Calculated properties

[GGA-PBEsol] (010) orthorhombic bismuth orthovanadate surface [Pbcn, orthorhombic], t_film = 11.9 Å: surface energy σ = 0.33 J/m2